Simulation summary

| formula | space group | case | theory | remark | result |
|---|---|---|---|---|---|
| clean GaAs(110) surface | - | reaction AsH3(g) → AsH2* + H* (dissociative adsorption; AsH2 goes to the Ga atom and H to the P atom) at two bonded surface atoms (bare Ga and bare P), 1.35 nm² simulation cell | ωB97M-V//r2SCAN+rVV10 | not checked against measurements | binding energy before reaction (negative if bound) -0.68 eV; reaction energy from separated reactants to product 0.32 eV; E_rxn at the most stable site found (product vs. separated reactants) -1.12 eV |
| bare α-Al2O3(0001) | - | reaction SiH2(NEt2)2 → SiH2(NEt2)* + NEt2* (dissociative adsorption), computational cell spanning 1.37 nm^2 | r2SCAN+rVV10 | the saddle may be that of another motion; so low a frequency is only rough | lower bound on the imaginary barrier frequency ω‡ 134 1/cm |
| OH⁻-induced Si–C bond scission in Si(OH)3–CH3 (low-k OSG cluster model) in aqueous solution | - | extra explicit waters: 6, etchant: 1 M, mechanism: associative | r2SCAN-D4/SMD//B3LYP-D4 | this method missed its lab check; the change with temperature is unreliable; B3LYP-D4 and ωB97M-V disagree, so the saddle may be misplaced | log10 of the Eyring rate constant per bond (s⁻¹) at 80 °C and 1 M etchant -8.1 |
| N on O's site with added H near the interface of amorphous Al2O3 on β-Ga2O3(-201) | - | 3.3 Å into β-Ga2O3 from interface 1 | r²SCAN | one site in one model; the passivant doesn't stay bonded at the defect; the same calculation in HSE06 missed its lab check | ε(+3/+2) − E_VBM(β-Ga2O3) 0.35 eV; ε(+3/0) − E_VBM(β-Ga2O3) 0.31 eV |
| N_O defect in a-In-Ga-O (In/Ga = 1/5) | - | O site, originally CN = 3 with r(O–Ga) = 1.84, 1.91, 1.95 Å | r²SCAN | a learned potential made the glass; not checked against measurements, and a related check on crystals missed; the RPA puts such levels lower in energy; one site in one model | trap depth Ec − Et (-1/+1) 1.19 eV |
| amorphous In-Zn mixed oxide with a molar In-to-Zn ratio of 5:1 | - | O atom (bonded to 4 In; 3.99 Å from the defect) at an O vacancy with one H 4.1 Å away (charge +1; as H on metal; the missing O was bonded to 4 In; the metals nearest to the vacant site are In at 2.2 Å, In at 2.3 Å, In at 2.5 Å, In at 2.7 Å and Zn at 2.9 Å) | r²SCAN | such values missed their lab check; a learned potential made the glass | ¹⁷O NMR quadrupolar coupling parameter C_Q 1.51 MHz; η (EFG) 0.28 |
| amorphous InGaZnO4 generated with a cooling rate of 3 K/ps | - | Zn atom (bonded to 4 O; 3.55 Å from the defect) at an O vacancy (charge 0; the missing O was bonded to 2 In and 1 Ga; nearest metals In at 1.4 Å, In at 2.3 Å, Ga at 2.4 Å, In at 3.1 Å and Zn at 3.2 Å) | LAK on r2SCAN geometries | such values missed their lab check; a learned potential made the glass | ⁶⁷Zn quadrupole coupling constant (C_Q) 18.4 MHz |
| a shorted capacitor of wurtzite AlN (0001) between W(110) electrodes | - | 8 cation planes thick, bcc W strained to fit the film, abrupt single-domain model, polarized from bottom to top, with one N vacancy in the layer of cation plane 6 from the bottom, one per 42 Å², neutral cell | r2SCAN+rVV10 | not checked against measurements | uncorrected energy cost of creating a vacancy, taking N2 at 0 K as the reference state 5.74 eV; electrons transferred from defect to bottom-electrode atoms (Bader) 0.16; defect-induced change in total Bader electron population of the top electrode's host atoms 0.17 |
| 3C-SiC | F-43m | Mn on Si's site, 3C polytype, charge -1, spin 2, about Cs symmetry | r2SCAN on HSE06 geometries | - | integrated spin density summed over all C sites 0.08 electrons; integrated spin density summed over all Mn sites 3.53 electrons; integrated spin density summed over all Si sites 0.39 electrons |
| amorphous Ga2O3 | - | O atom (bonded to 3 Ga; 3.92 Å from the defect) at an O vacancy holding one H (charge -1; as H on metal; the missing O was bonded to 3 Ga; nearest metals Ga at 1.4 Å, Ga at 1.5 Å, Ga at 2.6 Å, Ga at 2.8 Å and Ga at 3.4 Å) | LAK on r2SCAN geometries | such values missed their lab check; a learned potential made the glass; the structure isn't a minimum in HSE06; metals trap two of the electrons | ¹⁷O NMR quadrupolar coupling parameter C_Q -4.33 MHz |
| VC (vanadium carbide) | Fm-3m | F diffusing interstitially, resting state: F_C + kicked-out C | RPBE on rescaled r2SCAN geometries | not checked against measurements; run without spin, though r2SCAN would give the crystal moments; the small cell strains the saddle, raising its energy; a lower path may have been missed | 3D migration energy barrier Em without zero-point correction 3.49 eV; activation energy for three-dimensional migration including r2SCAN zero-point energy 3.51 eV |
| GeS2 in non-crystalline form | - | one CH4 molecule, min.-energy site, 1 cell, d(center–nearest atom) = 3.28 Å in pristine glass, min. contact d(H···S) = 2.98 Å | r2SCAN+rVV10 | not checked against measurements; a learned potential made the glass | dissolution energy (referenced to the free gas, negative if favorable) -0.29 eV; ZPE correction to E_sol 0.05 eV |
| tetrakis(dimethylamido)hafnium(IV) on the clean TaC(100) surface | - | adsorbed without dissociation, 0.78/nm² | vdW-DF2 | - | shortest interfacial Hf-C bond, adsorbate Hf to substrate C 2.40 Å |
| gas-phase reaction TaF3I2 + HI → TaF2I3 + HF | - | - | transition-state theory with Eckart tunneling on CCSD(T)//ωB97X-D3(BJ) | the same calculation in ωB97M-V missed its lab check on rates; its basis overbinds saddles with such heavy atoms, so the barrier is probably too low | log10 k at 100 °C (high-pressure limit, k in cm³ molecule⁻¹ s⁻¹) -18.9; log10 k at 200 °C (high-pressure limit, k in cm³ molecule⁻¹ s⁻¹) -17.9; log10 k at 300 °C (high-pressure limit, k in cm³ molecule⁻¹ s⁻¹) -17.2; log10 k at 400 °C (high-pressure limit, k in cm³ molecule⁻¹ s⁻¹) -16.7 |
| HfZrO4 (HZO) | Pc | Au dopant on a Hf site, N↑ − N↓ equivalent to 1 μB at q = -4 and 0 μB at q = -5, higher-lying local minimum at q = -4 | HISS | one charge is never the lowest (negative U); it has rearranged away from the named sites; an unsure charge correction; such values missed their lab check | vertical optical emission energy, conduction band to defect, charge -4 before capture 0.91 eV; Franck-Condon photoionization energy for electron release from charge -5 3.23 eV |
| I loss from SiH2I2* to form SiH2I* and I* on the Si-terminated (111) facet of C54-type TiSi2 already bearing 10.3 Cl adatoms per nm² | - | periodic surface cell of 1.36 square nanometres | r2SCAN+rVV10//rev-vdW-DF2 | the same calculation in rev-vdW-DF2 missed its lab check on clean surfaces' barriers; the layer has a lower arrangement that the search missed; the barrier may be too high, as the path starts above the reactants' lowest state; the surface itself rearranges; counts from the reactant's rearranged layer; the top may be too high, as its layer is in a higher form than the reactant's; may include a further rebuilding of the surface; no saddle was found on the path | highest energy on the proposed pathway, relative to the vapor-phase reactant 2.05 eV |
| monoclinic HfO2(-111) hydroxylated to 2.3 bridged and 2.3 terminal OH groups/nm² | - | O atom (in C11H19O2; bonded to C, and to Hf of the surface; accepting an H bond from O; one of 2 alike) of reacted 2,2,6,6-tetramethyl-3,5-heptanedione (enol) (split into C11H19O2 (on Hf) and H (on O)), θ = 0.57 nm⁻² | r2SCAN+rVV10 | other products may be lower | oxygen–carbon bond length 1.29 Å; oxygen–hafnium bond distance to the surface 2.25 Å; H···A distance as acceptor A in O–H···A 1.68 Å; vertical offset Δz from the highest non-H atom of the pre-adsorption surface 0.4 Å |
| third transition state of the Ga-Sb cleavage reaction in the aqueous etching of GaSb by HCl (modeled with the GaCl2(H2O)-SbH2 cluster) | - | 3 further explicit waters, etchant at 1 mol/L, its parts already together, a path on which the metal first binds the new group; at this point: Ga-Sb breaks | B3LYP-D4/C-PCM | the vibrations don't confirm a saddle | modulus of the imaginary frequency ωi 29 1/cm |
| Ru (ruthenium) | P63/mmc | interstitial nitrogen atom paired with a substitutional phosphorus atom on the ruthenium site, separated by 4.45 Å, 1 host atom adjacent to both, 6 Ru around N, 96-site supercell | r²SCAN | not checked against measurements; the interaction reaches far, so further shells and periodic images may matter | binding energy (positive for attraction) 0.149 eV |
| a free-standing (001) film of 6 cation layers cut from monoclinic (P21/c) HfO2 | - | 2×1 cell, bare, doped with 1 Ba for Hf and 1 O vacancy per 53 Å² cell, dopants in the second cation layer | PBEsol on r2SCAN+rVV10 geometries | not checked against measurements | dopant solution energy per Ba atom, rock-salt BaO consumed and monoclinic HfO2 released 0.652 eV per Ba; doping-induced change in the vacuum level difference (dopant-side surface minus opposite surface) 0.00 eV |
| wet-etch cleavage of the Si–As linkage in SiF3–AsH2 by HF2⁻ in aqueous solution, a cluster model for arsenic-doped silicon | - | extra explicit waters: 3, etchant: 1 M, mechanism: associative | r2SCAN-D4/SMD//B3LYP-D4 | this method missed its lab check | free energy of intermediate 1 (adduct) at 25 °C with respect to the separated reactants -13.7 kJ mol⁻¹; relative Gibbs energy of TS2 (Si-F formation and H transfer, 25 °C, separated reactants = 0) 5.4 kJ mol⁻¹; relative free energy at 25 °C of the adduct formed as the second intermediate, with the sum of the isolated reactants set to zero -14.0 kJ mol⁻¹; free-energy change from the separated reactants to the third transition state at 25 °C (breaking of the Si-As bond and transfer of 2 H) -12.1 kJ mol⁻¹; ΔGPC relative to isolated reactants (T = 25 °C) -120.6 kJ mol⁻¹ |
| amorphous In-Ga-Zn-O (In:Ga:Zn = 1:1:4) | - | O atom (bonded to 4 Zn; 2.88 Å from the defect) at an O vacancy holding one H (charge +1; as H on metal; the missing O was bonded to 2 Ga and 2 Zn; nearest metals Ga at 1.8 Å, Ga at 1.9 Å, Zn at 2.5 Å, Zn at 2.7 Å and Zn at 3.3 Å) | HSE06 on r2SCAN geometries | such values missed their lab check; a learned potential made the glass; includes a lasting rearrangement of the glass; the sign means little, as η is near 1 | ¹⁷O NMR quadrupolar coupling parameter C_Q -2.10 MHz |
| silicon dangling bond back-bonded to three silicon atoms near the interface of HfO2 with Si(001) | - | 0.7 Å into the Si from interface 2, the lower (001) face of Si against HfO2, total charge 0, reaction: Si• + H2S → Si-SH + H | HSE06 | one path at one site in one model; a route with other bond changes is lower; the released atom ends up bonded, not free; not checked against measurements | reverse activation energy 0.91 eV |
| Pca2₁ HfO2 with 6.25% Y on cation sites, compensated by vacancies on 1.56% of O sites | - | ε = -3% (biaxial), (001) film, Hf30Y2O63 SQS supercell, uniform P reversal, spacer and polar layers trading places | PBEsol | the same calculation in r2SCAN+rVV10 missed its lab check; real films switch at far lower fields | forward-switching intrinsic Ec, from the steepest gradient of the energy–polarization path 13.8 MV/cm; theoretical intrinsic coercivity from the steepest slope of the polarization-reversal path, backward 10.5 MV/cm |